Crystal; Symmetry; System; Theory; Calculated smallest direct gap [eV]
BiS2; C2/m, monoclinic; (001)-oriented surface, 22.0 Å film; PBE0@PBE; 2.533